{"formula": "Cu(O2)F", "sg": "Pmn21, no. 31", "xc": "DFT (r2SCAN)", "electron effective mass along c [m0]": 0.86, "me*[010] [m0]": 1.1, "effective electron mass in the a direction [m0]": 2.2}
{"formula": "RbHgPd2F8", "sg": "P-1, no. 2", "xc": "DFT (r2SCAN)", "me* at 3° from c [m0]": 4.2, "conduction-band effective mass at 2° from the a axis [m0]": 20}
{"formula": "C11H12BrClN2O2", "sg": "P-1", "xc": "r²SCAN+rVV10", "electron effective mass at 17° from the b axis [m0]": 2.3, "CB effective mass me* at 20° from the a* direction [m0]": 7.2}
{"formula": "Rb2Na2IrO4", "sg": "P21/c, no. 14", "xc": "DFT (r2SCAN)", "me* at 3° from c [m0]": 25}
{"formula": "CsBaMoF6", "sg": "Imma", "xc": "r²SCAN+U", "effective electron mass in the a direction [m0]": 0.55, "electron effective mass along c [m0]": 2.7, "me*[010] [m0]": 4.1}
{"formula": "Mg2BiBr", "sg": "Cmcm, no. 63", "xc": "r²SCAN+rVV10", "effective electron mass in the a direction [m0]": 0.091, "electron effective mass along c [m0]": 0.23, "me*[010] [m0]": 0.24}
{"formula": "CsTlHgBr6", "sg": "P312", "xc": "r²SCAN+rVV10", "effective mass of electrons in the (001) plane [m0]": 1.1, "electron effective mass along c [m0]": 1.0}
{"formula": "AgScP2O7", "sg": "C2, no. 5", "xc": "DFT (r2SCAN)", "electron effective mass at 22° from c* [m0]": 0.99, "effective mass mn* for electrons 9° away from [10−1] [m0]": 1.4, "me*[010] [m0]": 1.6}
{"formula": "Li4DyHo3S8", "sg": "R-3m, no. 166", "xc": "DFT (r2SCAN)", "effective mass of electrons in the (001) plane [m0]": 0.46, "electron effective mass along c [m0]": 0.57}
{"formula": "Sm2SCl4", "sg": "C2/c, no. 15", "xc": "DFT (r2SCAN)", "effective mass mn* for electrons 25° away from [101] [m0]": 0.80, "me*[010] [m0]": 2.7, "effective mass mn* for electrons 16° away from [10−1] [m0]": 6.4}
{"formula": "HgH2SeBr2", "sg": "Cmc21, no. 36", "xc": "r²SCAN+rVV10", "electron effective mass along c [m0]": 0.34, "me*[010] [m0]": 0.39, "effective electron mass in the a direction [m0]": 0.49}
{"formula": "AgMgBr3", "sg": "P-31m, no. 162", "xc": "r²SCAN+rVV10", "effective mass of electrons in the (001) plane [m0]": 0.31, "electron effective mass along c [m0]": 0.44}
{"formula": "CsAg2BrCl2", "sg": "P21/m, no. 11", "xc": "r²SCAN+rVV10", "me* at 16° from c [m0]": 0.44, "me*[010] [m0]": 0.52, "CB effective mass me* at 16° from the a* direction [m0]": 0.54}
{"formula": "Na4IrO4", "sg": "I4/m", "xc": "DFT (r2SCAN)", "effective mass of electrons in the (001) plane [m0]": 15, "electron effective mass along c [m0]": 12}
{"formula": "MgZn2Te3", "sg": "Cc, no. 9", "xc": "r²SCAN+rVV10", "effective mass mn* for electrons 8° away from [101] [m0]": 0.15, "effective electron mass m*e (⊥ to that direction) [m0]": 0.16}
{"formula": "C18H12BeN2O2S2", "sg": "Aea2, no. 41", "xc": "r²SCAN+rVV10", "effective electron mass in the a direction [m0]": 4.6, "me*[010] [m0]": 4.9, "electron effective mass along c [m0]": 6.6}